Simulation summary

PBEsol on HSE06 geometries gives a Mg–H defect pair (Mg(Si)–H(i)) in alpha-quartz SiO2 (space group #154) (charge 0, spin 1/2, about C1 symmetry, nucleus: Si with 4 O at 1.61 Å, 1.61 Å from the atom with the most spin) a net spin on the atom (in its Voronoi cell) of 0.001 electrons.